Computed values

According to GGA-PBEsol, NbAu2Ag (Cm) has a density of states within about 0.4 eV of the Fermi level of 0.604 states/eV per atom.

According to MACE-MPA-0 (machine-learned potential), Fe<sub>2</sub>CoPt<sub>5</sub>Ni<sub>4</sub> (P1) has an energy of mixing from FePt3Ni2 and FeCo3Ni2 in the P-1 structure of -6.996 meV/atom.

According to AM05, MoSi<sub>7</sub>C<sub>8</sub> (P3m1) (remark: doubtful: it includes the strain energy of another functional's geometry) has a formation energy of -0.12 eV per atom.

At the HSE level, a neutral Zr-on-In antisite in Zr3InCN (P-3m1) (36-atom cell) shows a density of states within about 0.4 eV of the Fermi level of 0.341 states/eV per atom.